DFT results

## amorphous Si3N4 with areal densities of 4.3 × 10¹⁴ NH2/cm² and 4.3 × 10¹⁴ NH/cm², O atom (bonded to Ru; accepting 2 H bonds from N) of intact adsorbed RuO4, 0.86 nm⁻² coverage
HSE06 ΔSCF on r2SCAN+rVV10 geometries results
remark: not checked against measurements; one small patch, and a learned potential made the glass; the surface is metastable, as it has a lower form; a bond of the surface opens; less sure, as electrons probably drifted into a level that the hole pulls down
O 1s XPS chemical shift referenced to the O atom bonded to Ru in the free RuO4 molecule: -4.61 eV

## unsupported (001) nanosheet comprising 6 cationic layers of m-HfO2 (P21/c), 2×1 cell, bare, doped with 2 Gd for Hf and 1 O vacancy per 53 Å² cell, dopants in the second cation layer
r2SCAN on r2SCAN+rVV10 geometries results
remark: not checked against measurements; includes a move of the O vacancy to the surface
ΔE_sol (host + bixbyite Gd2O3 → doped host + monoclinic HfO2): 0.412 eV per Gd
vacuum-level offset of the doped film minus that of the undoped film (dopant-side face relative to the opposite face): -1.11 eV

## CHC adsorbed on Al-terminated θ-CuAl2(001), in-plane cell area 1.46 nm²
rev-vdW-DF2 results
remark: not checked against measurements; the surface itself rearranges; lies above a mixture of thinner and denser layers in rev-vdW-DF2
E_form per adsorbate (mean, 4.1 nm⁻², reference states CH4(g), H2(g)): 3.35 eV

## hydroxylated α-Al2O3(0001) (15.3 bridging OH/nm²), N atom (in C4H12NSi; bonded to H, C and Si; accepting an H bond from O) of the adsorbed product of the step O-H* + SiH2(NHtBu)2 → O-SiH2(NHtBu)* + tBuNH2, 0.73 nm⁻² coverage
HSE06 ΔSCF on r2SCAN+rVV10 geometries results
remark: its lab check passed, but had no case like this; the product may have lower forms
N 1s XPS binding energy referred to the vacuum level of the surface before adsorption and calibrated to a single measured peak: 402.69 eV

## polar orthorhombic (Pca21) Hf0.5Zr0.5O2 with Mg on 9.38% of the cation sites and compensating vacancies on 4.69% of the O sites, stress-free, one quasi-random Zr15Hf14Mg3O61 cell, single domain, axis 1 the long one and 3 along the polarization as counted from fluorite
HSE06 hybrid DFT results
remark: not checked against measurements
elastic constant C44: 64 GPa
elastic constant C55: 56 GPa
elastic constant C66: 84 GPa

## RuSi (space group Pm-3m), Ru excess of 0.2 at.%
RPBE + dilute-defect thermodynamics results
remark: the same calculation in r2SCAN missed its lab check on diffusion in compounds; a lower path may exist
effective activation energy for diffusion via the Ru interstitial at 300 °C (formation + migration): 7.37 eV
effective activation energy for diffusion via the Si interstitial at 300 °C (formation + migration): 6.60 eV

## amorphous Ga-Zn oxide (Ga:Zn = 1:2), Ga atom (bonded to 4 O; 3.02 Å from the defect) at interstitial H (charge -1; as a hydroxyl; nearest metals Zn at 2.5 Å, Zn at 2.7 Å, Zn at 2.8 Å, Ga at 2.9 Å and Ga at 3.0 Å)
HSE06 on r2SCAN geometries results
remark: such values missed their lab check; a learned potential made the glass; it may ionize in a larger cell; metals trap two of the electrons, and in HSE06 such forms are almost never as stable as charge +1
⁷¹Ga QCC (C_Q): 17.7 MHz

## antipolar orthorhombic (Pbca) ZrO2 with Ca on 3.12% of the cation sites and compensating vacancies on 1.56% of the O sites, clamped to the polar phase's (111) plane at 0% biaxial strain, in its own lowest orientation, one quasi-random Zr31CaO63 cell
r2SCAN meta-GGA results
remark: not checked against measurements
energy relative to the polar o-phase (Pca2_1) film: -7.6 meV per formula unit

## bromellite (BeO), Cl at the O position, defect charge +1, conc. 1E20 cm-3, w/o free-carrier scattering, directional avg.
r2SCAN + T-matrix and Boltzmann transport results
remark: this method missed its lab check on dopants that give free carriers
LTC at 300 K with the defect modelled solely by its mass difference ΔM: 238 W m⁻¹ K⁻¹

## amorphous gallium zinc oxide with an atomic Ga:Zn ratio of 2:1, H atom (of a hydroxyl; nearest O at 0.984 and 1.91 Å; its O has Ga at 1.85 Å (which has 4 O), Ga at 1.97 Å (4 O)) at interstitial H (charge -1; as a hydroxyl; nearest metals Ga at 2.5 Å, Ga at 2.5 Å, Zn at 2.9 Å, Ga at 3.0 Å and Ga at 3.2 Å)
r2SCAN meta-GGA results
remark: such values missed their lab check, which had only other elements; a learned potential made the glass; metals trap two of the electrons, and in HSE06 such forms are almost never as stable as charge +1; includes a lasting rearrangement of the glass
²H C_Q: 0.236 MHz
EFG tensor asymmetry: 0.09

## pair of neutral Co and Kr atoms in vacuum, state: lowest found, energy reference: free atoms
scalar-relativistic ωB97M-V results
remark: not checked against measurements
interatomic potential at 2 Å: 1.898 eV
interatomic potential at 2.2 Å: 1.085 eV
interatomic potential at 2.4 Å: 0.710 eV
interatomic potential at 2.6 Å: 0.547 eV
interatomic potential at 2.8 Å: 0.351 eV

## CH2CCH2(a) → CH2CCH(a) + H(a) on RhAl(110)-Al/Rh
rev-vdW-DF2 results
remark: not checked against measurements
reaction energy E_rxn, non-interacting separate adsorbates: -0.29 eV